Computed values

SrInSn₄(010) surface in Immm (14.0 Å thick film) was studied in HSE06 (remark: doubtful: it includes the strain energy of another functional's geometry), where its surface energy equals 0.62 J/m2.

Within PBEsol, a neutral vacancy on the Zr sublattice (next to 2 Ni and 10 Si) in Zr₂NiSi₃ in Fmmm (supercell of 24 atoms) is found to have a density of states within about 0.4 eV of the Fermi level of 0.387 states/eV per atom.

Pt₅Zn₂Al(100) surface in Pbam (5.4 Å thick film) was studied in r²SCAN, where its mean distance to the nearest neighbour equals 2.530 Å, its distance between the film's outermost nuclei equals 4.108 Å and its shortest distance between two atoms equals 2.448 Å.

A 2D form of ZrTi₃S₄Se₄ was studied in HSE03 (remark: doubtful: it includes the strain energy of another functional's geometry), where its energy of mixing from TiSSe and ZrSSe as such sheets equals 19.14 meV/atom.

A (11-20)-oriented film of MgSn₂As₂ (ca. 8 Å thick, in the ordered crystal's own setting) was studied in PBEsol, where its work function equals 4.58 eV.

Within PET-OMat-S (machine-learned potential), Ta₃NbPt₄Si₄ in Pm is found to have a bulk modulus of 218 GPa.

Within HSE06, full-Heusler ScPd₂Sn(110) surface (6.9 Å thick film) is found to have a work function of 3.96 eV.

The (10-10) surface of CeNiZn in P-62m (5.9 Å film) was studied in PBEsol, where its mean distance to the nearest neighbour equals 2.599 Å, its distance between the film's outermost nuclei equals 4.734 Å and its shortest distance between two atoms equals 2.457 Å.